First-principles data

## SnP$_{2}$O$_{7}$ (P2$_{1}$/c), at 600 kelvin
r2SCAN meta-GGA results
κ$_{L}$,a: 1.6 W/(m·K)
κ$_{L}$ along b: 1.4 W/(m·K)
κ$_{L}$,c: 1.6 W/(m·K)

## Ba$_{5}$SrTe$_{6}$ (C2/m), at 600 kelvin
r2SCAN+rVV10 results
lattice thermal conductivity: 2.8 W/(m·K)
lattice thermal conductivity without isotope scattering: 2.8 W/(m·K)
lattice thermal conductivity at a grain size of 100 nm: 2.2 W/(m·K)
lattice thermal diffusivity (D$_{lat}$): 2.8 mm²/s
isochoric volumetric heat capacity: 0.98 MJ/(m³ K)
heat-capacity-weighted anharmonic phonon linewidth as a percentage of frequency: 2.5

## ZnSnSbP (I2$_{1}$2$_{1}$2$_{1}$), at 600 kelvin
r2SCAN+rVV10 results
κ$_{L}$,a: 5.7 W/(m·K)
κ$_{L}$ along b: 6.4 W/(m·K)
κ$_{L}$,c: 4.8 W/(m·K)

## YAlS$_{3}$ (Pnma), at 300 kelvin
r2SCAN meta-GGA results
lattice thermal conductivity: 2.4 W/(m·K)
lattice thermal conductivity without isotope scattering: 2.4 W/(m·K)
lattice thermal conductivity at a grain size of 100 nm: 2.0 W/(m·K)
lattice thermal diffusivity (D$_{lat}$): 1.2 mm²/s
isochoric volumetric heat capacity: 1.93 MJ/(m³ K)
heat-capacity-weighted anharmonic phonon linewidth as a percentage of frequency: 2.9

## MnGa$_{2}$Te$_{3}$S (P1), at 600 kelvin
r2SCAN+rVV10 results
lattice thermal conductivity: 2.4 W/(m·K)
lattice thermal conductivity without isotope scattering: 2.4 W/(m·K)
lattice thermal conductivity at a grain size of 100 nm: 1.5 W/(m·K)
lattice thermal diffusivity (D$_{lat}$): 1.7 mm²/s
isochoric volumetric heat capacity: 1.43 MJ/(m³ K)
heat-capacity-weighted anharmonic phonon linewidth as a percentage of frequency: 2.8

## RhSnS (P2$_{1}$/c), at 300 kelvin
r2SCAN meta-GGA results
lattice thermal conductivity: 14 W/(m·K)
lattice thermal conductivity without isotope scattering: 14 W/(m·K)
lattice thermal conductivity at a grain size of 100 nm: 6.3 W/(m·K)
lattice thermal diffusivity (D$_{lat}$): 7.0 mm²/s
isochoric volumetric heat capacity: 2.02 MJ/(m³ K)
heat-capacity-weighted anharmonic phonon linewidth as a percentage of frequency: 0.66

## olivine-type Mn$_{2}$SiS$_{4}$ (Pnma), at 600 kelvin
r2SCAN meta-GGA results
lattice thermal conductivity: 1.3 W/(m·K)
lattice thermal conductivity without isotope scattering: 1.3 W/(m·K)
lattice thermal conductivity at a grain size of 100 nm: 1.1 W/(m·K)
lattice thermal diffusivity (D$_{lat}$): 0.65 mm²/s
isochoric volumetric heat capacity: 2.03 MJ/(m³ K)
heat-capacity-weighted anharmonic phonon linewidth as a percentage of frequency: 6.2

## Zn$_{3}$WN$_{4}$ (I-42m), at 600 kelvin
r2SCAN meta-GGA results
κ$_{L}$,a: 18 W/(m·K)
κ$_{L}$ along b: 18 W/(m·K)
κ$_{L}$,c: 19 W/(m·K)

## BaZnCr$_{2}$O$_{8}$ (R-3), at 300 kelvin
r2SCAN meta-GGA results
lattice thermal conductivity: 1.9 W/(m·K)
lattice thermal conductivity without isotope scattering: 1.9 W/(m·K)
lattice thermal conductivity at a grain size of 100 nm: 1.6 W/(m·K)
lattice thermal diffusivity (D$_{lat}$): 0.82 mm²/s
isochoric volumetric heat capacity: 2.30 MJ/(m³ K)
heat-capacity-weighted anharmonic phonon linewidth as a percentage of frequency: 3.6

## lanthanum scandium vanadium sulfide La2ScVS6 (P21/c, No. 14), evaluated at temperature T = 300 K
r2SCAN meta-GGA results
lattice thermal conductivity: 2.6 W/(m·K)
lattice thermal conductivity without isotope scattering: 2.6 W/(m·K)
lattice thermal conductivity at a grain size of 100 nm: 1.9 W/(m·K)
lattice thermal diffusivity (D$_{lat}$): 1.5 mm²/s
isochoric volumetric heat capacity: 1.74 MJ/(m³ K)
heat-capacity-weighted anharmonic phonon linewidth as a percentage of frequency: 2.1

## ordered In$_{0.5}$Ga$_{0.5}$O (R-3m), at 300 kelvin
r2SCAN meta-GGA results
remark: metallic, and in good metals electrons carry most of the heat; the lattice part leaves out scattering by electrons, so may be too high
lattice thermal conductivity: 19 W/(m·K)
lattice thermal conductivity without isotope scattering: 19 W/(m·K)
lattice thermal conductivity at a grain size of 100 nm: 11 W/(m·K)
lattice thermal diffusivity (D$_{lat}$): 7.0 mm²/s
isochoric volumetric heat capacity: 2.66 MJ/(m³ K)
heat-capacity-weighted anharmonic phonon linewidth as a percentage of frequency: 1.7

## SbO(AsO$_{4}$) (P2$_{1}$2$_{1}$2$_{1}$), at 600 kelvin
r2SCAN meta-GGA results
κ$_{L}$,a: 4.3 W/(m·K)
κ$_{L}$ along b: 1.9 W/(m·K)
κ$_{L}$,c: 2.4 W/(m·K)